Computed values

ScSiSe3 in R-3, rhombohedral | rev-vdW-DF2 | formation energy -1.07 eV per atom
C8H7BrO2Ru in P-1 | optB88-vdW (remark: doubtful) | hole mass (harmonic mean over directions) 7.944 m_e
MgZn3Hg2Te6 in C2, +1.6% biaxial strain in the (001) plane, other dimensions held | r²SCAN | calculated smallest direct gap 0.923 eV
Ni5Ag4 in I4/mmm, tetragonal | MACE-MPA-0 (machine-learned potential) | formation energy 0.11 eV per atom
PtNO2F6 in Cmmm, orthorhombic | r2SCAN-L | calculated band gap 0.00 eV
Pd4TiMg in Cmmm, orthorhombic | SevenNet-0 (machine-learned potential) (remark: doubtful: it relaxed to a cell whose proportions differ from the given one's by over 8%) | volume 15.7 Å³ per atom
AuCo3Ca2 in R-3m, rhombohedral | PBEsol | density of states within about 0.2 eV of the Fermi level 0.835 states/eV per atom | spin polarisation near the Fermi level -55.47 % | largest spin moment on one atom 1.359 μB | orbital moment of the most magnetic element 0.079 μB | shear modulus (Hill average) 47.18 GPa | Young's modulus (Hill average) 123.0 GPa
NiPt4Fe5 in Pmmm, orthorhombic, +3.6% biaxial strain in the (001) plane | v2-sregTM | magnetic moment 1.68 μB per atom